Simulation summary

According to r²SCAN ΔSCF, an O atom (neighbours Ga at 1.86 Å (which has 4 O), In at 2.03 Å (4 O), Zn at 2.14 Å (4 O); 2.02 Å from the defect) at an O vacancy holding one H (charge +1; as H on metal; the missing O was bonded to 1 In, 2 Ga and 1 Zn; nearest metals Ga at 2.0 Å, Ga at 2.0 Å, Zn at 2.1 Å, In at 2.4 Å and Zn at 3.7 Å) in reduced-density amorphous InGaZnO4 (ρ = 5.24 g cm⁻³) (remark: not checked against measurements; a learned potential made the glass; the structure isn't a minimum in HSE06; without the cell's charged background, about 0.2 eV higher per unit of positive charge) has a core-electron binding energy shift ΔCEBE of O 1s from the O mean in the defect-free film of -0.11 eV.